Compound	System	Method	Remark	Result
bare Cu(111)	N atom (bonded to 2 C and Si, and to Cu of the surface; one of 2 alike) of intact adsorbed SiMe(NMe2)3, coverage 1.14 per nm²	PBEsol ΔSCF on r2SCAN+rVV10 geometries	its lab check passed, but had no case like this; the hole is probably overscreened in this small cell	N 1s core-level binding energy (CLBE, Fermi-level reference, aligned to one measured peak) 399.41 eV
clean Al(111)	N atom (bonded to N, and to 3 Al of the surface) of intact adsorbed N2O, coverage 0.91 per nm²	r2SCAN ΔSCF on r2SCAN+rVV10 geometries	its lab check passed, but had no case like this; at best metastable, as a reacted form is lower	N 1s core-level binding energy (CLBE, Fermi-level reference, aligned to one measured peak) 397.95 eV
amorphous HfO2 with 6.7 OH per nm²	N atom (in C4H13HfN2O; bonded to 2 C and Hf, and to Hf of the surface) of the adsorbed product of the step O-Hf(NMe2)3* + H2O → O-Hf(NMe2)2(OH)* + HNMe2 (earlier: Hf(NMe2)4 binds at O-H and loses NMe2 as HNMe2), coverage 0.84 per nm²	r2SCAN ΔSCF on r2SCAN+rVV10 geometries	its lab check passed, but had no case like this; one small patch, and a learned potential made the glass; the product may have lower forms	N 1s core ionization energy (relative to the vacuum level of the surface with no adsorbate, calibrated using one experimental peak) 402.52 eV
clean TiN(100) surface	N atom (in C12H29N3Ta; bonded to 2 C and Ta, and to Ti of the surface) of the adsorbed product of the step Ta(NtBu)(NEt2)3 → Ta(NtBu)(NEt2)2* + NEt2*, coverage 0.86 per nm²	RPBE ΔSCF on r2SCAN+rVV10 geometries	its lab check passed, but had no case like this; the product may have lower forms; the hole is probably overscreened in this small cell	N 1s core-level binding energy (CLBE, Fermi-level reference, aligned to one measured peak) 399.15 eV; N 1s BE shift from the substrate signal 1.93 eV
monoclinic HfO2(010) between TiN(001) electrodes with 3.7 more O per nm²	added N atom (bonded to 1 Ti at 1.84 Å and 3 Hf at 2.18 to 2.63 Å; 2.1 Å into the monoclinic HfO2(010) from the electrode's outer plane) at N on O's site (2.1 Å into the monoclinic HfO2(010) from the electrode's outer plane) in a stack	r2SCAN ΔSCF	atoms' shifts narrowly missed their lab check; one small model of the interface	N 1s core-electron binding energy (CEBE) from the Fermi level, with one-line calibration to experiment 395.86 eV; ΔEB(N 1s) relative to the electrode-interior average without the defect -1.30 eV
hydroxylated α-Al2O3(0001), with 15.3 bridging OH per nm²	N atom (in a molecule with no bond to the surface; bonded to 3 C; one of 2 alike) of intact adsorbed 1,3-dimethylimidazol-2-ylidene, coverage 0.73 per nm²	r2SCAN ΔSCF on r2SCAN+rVV10 geometries	-	N 1s core ionization energy (relative to the vacuum level of the surface with no adsorbate, calibrated using one experimental peak) 405.55 eV
adsorbate-free β-Si3N4(10-10)	surface N atom (bonded to 3 Si, and to B of the adsorbate; 0.4 Å above the adsorbate-free surface's top heavy atom) beside intact adsorbed BCl3, coverage 0.76 per nm²	HSE06 ΔSCF on r2SCAN+rVV10 geometries	its lab check passed, but had no case like this; at best metastable, as a reacted form is lower; a bond of the surface opens	N 1s core ionization energy (relative to the vacuum level of the surface with no adsorbate, calibrated using one experimental peak) 405.66 eV; N 1s BE shift from the substrate signal 2.07 eV
α-cristobalite SiO2(101) with 4.9 single silanols per nm²	N atom (bonded to 2 C and Mg; accepting an H bond from O; one of 4 alike) of intact adsorbed bis(N,N'-diisopropylacetamidinato)magnesium, coverage 0.61 per nm²	r2SCAN ΔSCF on r2SCAN+rVV10 geometries	its lab check passed, but had no case like this; at best metastable, as a reacted form is lower	N 1s core ionization energy (relative to the vacuum level of the surface with no adsorbate, calibrated using one experimental peak) 403.07 eV
bare bixbyite In2O3(111)	N atom (bonded to 2 C and Hf; one of 2 alike) of intact adsorbed Hf(NMe2)4, coverage 0.56 per nm²	HSE06 ΔSCF on r2SCAN+rVV10 geometries	its lab check passed, but had no case like this	N 1s core ionization energy (relative to the vacuum level of the surface with no adsorbate, calibrated using one experimental peak) 402.90 eV